According to DFT-r2SCAN, Cs4TiF10 [C2] has a density ρ of 3.97 g/cm^3, an energy above the lowest-energy combination of other phases of 66 meV atom⁻¹ and a cohesive energy of the solid of 3.96 eV per atom.
At the DFT-r2SCAN level, Ta3Pt5Sb5 [C2] shows an E_form of -0.5 eV per atom.
At the r2SCAN+rVV10 level, Hg5GaP2O [Pca2_1] shows a volume per atom of 22 Å³/atom.
At the DFT-HSE06 level, LiMgZnAlTe4 [I-4] shows a calculated band gap of 3.1 eV.
At the DFT (HSE06) level, Li4NbO5 [P-1] (start: HSE06) shows a HSE06 band gap before the G0W0 quasiparticle correction of 2.22 eV.
At the DFT-r2SCAN level, Li2AlBO4 [I-4] shows an E_form of -2.7 eV per atom.
According to DFT-r2SCAN, MnFe2Pd [P4/mmm] has a density ρ of 8.55 g/cm^3, an energy above the lowest-energy combination of other phases of 19 meV atom⁻¹, a cohesive energy of the solid of 4.42 eV per atom and a DOS(EF) of 0.43 per eV per atom.
According to r2SCAN+U, SrAcFePaO6 [Pc] has a volume per atom of 15 Å³/atom.
According to r2SCAN+rVV10, KHgAs [P6_3/mmc] has a total magnetic moment per atom of 0.0 μB per atom.
At the LDA against the same mixture relaxed again level, Fe2TaSi [Fm-3m] (compare: mixture) shows an E(compound) − E(competing-phase mixture) in DFT-LDA of 9 meV atom⁻¹.
At the DFT-r2SCAN level, Ti5V2FeC8 [I4/mmm] shows a maximum atomic magnetic moment μ_max of 1.51 Bohr magnetons, a magnetic polarization J of 0.00 T, an absolute spin polarisation at the Fermi level of 0.00 % and a lowest energy among non-FM spin configurations, referenced to FM of -33 meV per magnetic atom.
According to DFT-r2SCAN, MgInSi [P2_1/m] has a volume per atom of 22 Å³/atom.
According to r2SCAN+U, Zn3FeO4 [Pmn2_1] has a density ρ of 5.45 g/cm^3 and an energy above the lowest-energy combination of other phases of 29 meV atom⁻¹.
At the r2SCAN+rVV10 level, YCr2As3 [P6_3/mmc] shows a volume per atom of 19 Å³/atom.
According to DFT-r2SCAN, NiPd3Au7 [Cm] has an E_form of -0.1 eV per atom.
According to r2SCAN+rVV10, Mn2Au3Sb3 [C2/m] has a density ρ of 10.33 g/cm^3, an energy above the lowest-energy combination of other phases of 77 meV atom⁻¹, a cohesive energy of the solid of 3.47 eV per atom and a DOS(EF) of 0.32 per eV per atom.